- periodic bulk crystal of NiO in Fm-3m, etch reaction NiO(s) + 2 HCl(g) + 2 pyridine(g) → NiCl2(py)2(g) + H2O(g) (py = pyridine): RPBE//r2SCAN+rVV10 (remark: only r2SCAN+rVV10 has a lab check's verdict; a structure isn't fully relaxed; another spin state is close in energy) overall reaction energy per atom removed -1.85 eV
- cubic Y₂O₃ in Ia3̄, cubic, vacancy on the O sublattice paired with Y-site Al, lowest formation energy configuration for each q: HSE06 (remark: not checked against measurements) P_min (q = 0), lowest principal value of the elastic dipole tensor Pij (P > 0 for expansion) -10.2 eV, P2 (q = 0), elastic dipole tensor eigenvalue with P1 ≤ P2 ≤ P3 (positive for expansion) -6.8 eV, maximum eigenvalue of the elastic dipole tensor Pij for q = 0 (positive = expansive) -5.8 eV
- the reaction Co(CO)3(NO)* → Co(CO)2(NO)* + CO* on Co/Si-terminated CoSi(100) precovered with 4.3 I per nm², 1.17 nm² cell: harmonic transition-state theory on RPBE//rev-vdW-DF2 (remark: the barrier may be far too high, as the top wasn't joined to the reactant; any barrier to entering the layer is left out; no saddle, as the path falls straight to the products; may be too fast, as any rise to the separated fragments isn't counted) log10 of the reactive sticking probability at 300 °C, assuming no blocking by the layer -20.5
- amorphous In-Ga-Zn oxide (In:Ga:Zn = 2:1:3), O atom (bonded to 1 In, 1 Ga and 2 Zn; 2.73 Å from the defect) at an O vacancy (charge 0; the missing O was bonded to 2 In and 1 Zn; nearest metals In at 2.0 Å, Zn at 2.3 Å, In at 2.6 Å, Zn at 2.6 Å and In at 3.0 Å): LAK on r2SCAN geometries (remark: such values missed their lab check; a learned potential made the glass; it may ionize in a larger cell) C_Q(¹⁷O) -2.15 MHz
- H/4H-SiC(0001) (1 ML, atop Si), F atom (bonded to Si of the surface; accepting an H bond from F) of reacted F2 (split into F (on Si) and HF (with H from the slab, with no bond to the surface)), θ = 1.02 nm⁻²: r2SCAN ΔSCF on r2SCAN+rVV10 geometries (remark: not checked against measurements; other products may be lower) F 1s binding energy shift relative to F bonded to F in gas-phase F₂ -5.32 eV, initial-state (IS) contribution to the F 1s core-electron binding energy (CEBE) shift from F bound to another F atom in gaseous F₂ -2.52 eV, final-state contribution ΔE_final to the F 1s BE shift from F bonded to a neighboring F in gaseous F₂ -2.80 eV
- amorphous In-Ga-Zn oxide (In:Ga:Zn = 1:3:6), O atom (bonded to 1 In, 1 Ga and 1 Zn; 2.91 Å from the defect) at an O vacancy (charge +2; the missing O was bonded to 1 Ga and 2 Zn; nearest metals Zn at 2.3 Å, Zn at 2.4 Å, Ga at 2.5 Å, Zn at 2.9 Å and Ga at 3.0 Å): LAK on r2SCAN geometries (remark: such values missed their lab check; a learned potential made the glass) C_Q(¹⁷O) 5.44 MHz
- diamond-cubic Ge in Fd-3m, P on Ge's site next to a vacancy of Ge, in its lowest form at each charge: DD-r2SCAN relaxation volume in charge state 0 -19.6 Å^3, minimum dE_f/dε over defect orientations for biaxial tensile strain in the (001) plane, charge state 0 86 meV/%, (dE_f/dε_∥)_max over orientations, (001) biaxial strain, tension positive, q = 0 180 meV/%, strain derivative of the defect formation energy for uniaxial stress along [110] (tensile strain positive), charge state 0, minimum over defect orientations 0 meV/%, highest slope of formation energy vs. tensile strain among defect orientations, uniaxial stress along [110], charge 0 177 meV/%
- cubic CoSi₂ in Fm3̄m, cubic, randomly distributed C interstitials, 2.9 per 100 host sites, initial site from a DFT search, static lattice, directionally averaged: PBEsol + Kubo-Greenwood (remark: not checked against measurements; the interstitials may not be on their most stable site; another site could change it twofold or more) electrical resistivity in the T → 0 limit 28.1 μΩ-cm, specific residual resistivity of the defects ρ0/c 9.7 μΩ cm per % of sites
- wurtzite ZnO:La with 12.5% cation-site substitution and 6.25% of cation sites vacant for charge compensation, σ = 0, Zn₃₉La₆O₄₈ SQS (one configuration), lowest path found for P reversal of 48 f.u., no constraint on the path: r2SCAN+rVV10 transition-state volume per cation 24.72 Å^3, c/a (TS) 1.547, theoretical E_gap (at the transition state) 1.50 eV
- gas-phase oxidative addition Ru(C2H5)Cp(CO) + HF → RuH(C2H5)CpF(CO): ωB97X-D3(BJ) (remark: a species has a lower, rearranged form; the path may end in a higher isomer of the product) product F-H distance for the bond that was broken 3.25 angstrom, Mayer bond order of the broken F-H bond in the product 0.00, new Ru–F bond length in the product 2.00 angstrom, Mayer's bond order for the new ruthenium-fluorine bond in the reaction product 0.67, new Ru–H bond length in the product 1.56 angstrom, Mayer's bond order for the new ruthenium-hydrogen bond in the reaction product 0.77
- fluorinated (110) surface of rutile SnO₂ bearing 9.3 F atoms per nm², reaction Sn(NH2)4* → Sn vacancy + Sn(NH2)4(g) at a top Sn atom (originally bonded to 5 O and 1 F), simulation cell with a 1.29 nm² cross-section parallel to the surface: HSE06-D3(BJ)//r2SCAN+rVV10 (remark: not checked against measurements; a state is an ion pair, not a neutral adsorbed molecule; a state may be metastable; sensitive to the slab's thickness) etch product desorption energy 4.12 eV
- amorphous In-Ga-Zn-O (In:Ga:Zn = 3:2:1), O atom (bonded to 2 In and 1 Ga; to 3 In without the defect; 2.74 Å from the defect) at an O vacancy holding two H (charge 0; as two H on metals; the missing O was bonded to 2 In, 1 Ga and 1 Zn; nearest metals Zn at 1.7 Å, Ga at 2.0 Å, In at 2.8 Å, In at 2.8 Å and In at 3.2 Å): LAK on r2SCAN geometries (remark: such values missed their lab check; a learned potential made the glass; includes a lasting rearrangement of the glass) C_Q(¹⁷O) 5.07 MHz
- the aqueous conversion of [CeF4(OH)(H2O)2]⁻ (pentagonal bipyramidal, singlet) to [CeF4(OH)(H2O)]⁻ (octahedral, singlet), balanced by liquid water: LC-ωPBE-D3(BJ)/SMD//B3LYP-D4 with no outer waters (remark: not checked against measurements) standard-state Gibbs free energy change (25 °C) -22.2 kJ/mol
- Ti₃AlC(001)/m-HfO₂(001)/Ti₃AlC(001) stack, C atom (bonded to 5 Ti at 2.01 to 2.13 Å; 2.1 Å from the defect's centre; 2.0 Å into the electrode from the electrode's outer plane) at a Ti vacancy (in the electrode's outer plane) in a stack: r2SCAN ΔSCF (remark: atoms' shifts narrowly missed their lab check; one small model of the interface; atoms move off their sites; the stack's own moments are left out) C 1s chemical shift relative to the same atom in the absence of the defect -0.29 eV
- the reaction H2O* → OH* + H* on Al/Cu-terminated η2-CuAl(001) (axes b < c < a): harmonic transition-state theory on r2SCAN+rVV10//rev-vdW-DF2 (remark: the same calculation in rev-vdW-DF2 missed its lab check on barriers) log10(k1/s⁻¹), forward step, T = 200 °C 7.7, log10(k1/s⁻¹), forward step, T = 300 °C 8.5, log10(k1/s⁻¹), forward step, T = 400 °C 9.1, log10 kb (s⁻¹ per site, unit coverages) at 300 °C 1.4, log10 of the reaction probability per gas-surface collision at 300 °C -0.2
- acid hydrolysis of the Si-C bond of SiF₃-CH₂OH by H₃O⁺ in water (cluster model of an as-deposited or plasma-treated low-k film), explicit solvation by 3 further H2O, 1 mol dm⁻³ etchant, by an associative mechanism: ωB97M-V/C-PCM//B3LYP-D4 (remark: this method missed its lab check; the change with temperature is unreliable; probably too high, as the hydronium must stay beside the bond) log10(k_Eyring/s⁻¹) per bond at 80 °C with 1 mol/L etchant -16.3, log10(k_Eyring/s⁻¹) per bond at 160 °C with 1 mol/L etchant -13.0